{"formula": "aluminum nitride (AlN)", "case": "nearest-neighbor Li_Al–Hf_Al pair, defect charge +1, total spin 1, approximate point group Cs", "xc": "DD-PBE0 on HSE06 geometries", "net spin on all the Al atoms [electrons]": 0.01, "net spin on all the Hf atoms [electrons]": 0.00, "net spin on all the Li atoms [electrons]": 0.09, "net spin on all the N atoms [electrons]": 1.90}